DFT-r2SCAN gives Ta7Ni18Pd3 (P21/m) a heat of formation of -0.33 eV atom⁻¹.
DFT-r2SCAN gives Fe2Co3Ga (P-3m1) a heat of formation of -0.25 eV atom⁻¹.
r²SCAN+rVV10 gives Cs2 Ga1 Nb1 Se5 (C2) a heat of formation of -1.16 eV atom⁻¹.
DFT-r2SCAN predicts that Ge3 Ir2 Pt1 Rb2 (Pmmn) has a heat of formation of -0.35 eV atom⁻¹.
DFT-r2SCAN gives Y12O12(CN2)4TeSe (P21/m) a heat of formation of -2.62 eV atom⁻¹.
DFT-r2SCAN predicts that Ba7 K8 Nb8 Po1 S32 (P1) has a heat of formation of -1.57 eV atom⁻¹.
DFT-r2SCAN predicts that Li1 Sc3 Zn4 (Im-3m) has a heat of formation of -0.34 eV atom⁻¹.
DFT-r2SCAN predicts that Rb2Ti2O5 (Cmce) has a heat of formation of -2.86 eV atom⁻¹.
DFT-r2SCAN predicts that Ag4 Sn3 Te8 Y1 (R-3m) has a heat of formation of -0.39 eV atom⁻¹.
DFT-r2SCAN gives Na1 Ni4 O15 Sr6 (R32) a heat of formation of -2.04 eV atom⁻¹.
DFT-HSE06 gives Cu2Ga2W3MoO16 (P1) a heat of formation of -1.80 eV atom⁻¹.
DFT-r2SCAN predicts that Al54 Co12 La5 (P6/mmm) has a heat of formation of -0.39 eV atom⁻¹.
DFT-HSE06 predicts that Ba3 F2 O5 Sc2 (I4mm) has a heat of formation of -3.44 eV atom⁻¹.
DFT-r2SCAN predicts that Fe3 Ni1 Si4 (R3) has a heat of formation of -0.34 eV atom⁻¹.
DFT-r2SCAN gives Ag1 C8 Cd1 Li2 (P-6m2) a heat of formation of 0.01 eV atom⁻¹.
vdW-DF3-opt2 predicts that Nb2 S6 Ti1 (P-3m1) has a heat of formation of -1.23 eV atom⁻¹.
DFT-r2SCAN gives Mn1 N2 Sc1 (C2/m) a heat of formation of -1.34 eV atom⁻¹.
r²SCAN+rVV10 predicts that Al1 Mg2 Te4 Tl1 (I-42m) has a heat of formation of -0.70 eV atom⁻¹.
DFT-r2SCAN gives Ti2Fe4GeSi (P4/mmm) a heat of formation of -0.41 eV atom⁻¹.
DFT-r2SCAN predicts that Cl1 O4 Sc1 W1 (P4/nmm) has a heat of formation of -2.73 eV atom⁻¹.
DFT-r2SCAN gives RbYSiS4 (P21) a heat of formation of -1.66 eV atom⁻¹.
r²SCAN+rVV10 gives O6 W1 Zn3 (R-3) a heat of formation of -1.88 eV atom⁻¹.
DFT-r2SCAN predicts that Mg3 O6 W1 (R3) has a heat of formation of -2.78 eV atom⁻¹.
DFT-r2SCAN predicts that N2 Nb1 Re2 (P63/mmc) has a heat of formation of -0.55 eV atom⁻¹.
DFT-r2SCAN predicts that Gd2 H3 N1 (I-42d) has a heat of formation of -1.01 eV atom⁻¹.
DFT-r2SCAN predicts that sodium beryllate (Na2BeO2) (Ibam) has a heat of formation of -2.09 eV atom⁻¹.
DFT-r2SCAN gives N3 O3 Sc5 (Cmcm) a heat of formation of -2.86 eV atom⁻¹.
DFT-r2SCAN predicts that Al1 Ba1 O6 Sr1 Ta1 (F-43m) has a heat of formation of -3.33 eV atom⁻¹.
r²SCANh gives Y4BiTa11O36 (P-1) a heat of formation of -3.17 eV atom⁻¹.
r²SCAN+rVV10 predicts that Ag2 F30 Hg4 Ni3 (P-1) has a heat of formation of -1.45 eV atom⁻¹.
DFT-HSE06 gives O6 Sb3 Y1 (R-3) a heat of formation of -1.81 eV atom⁻¹.
r²SCAN+rVV10 gives Bi1 Sc1 Se3 (Pnma) a heat of formation of -1.19 eV atom⁻¹.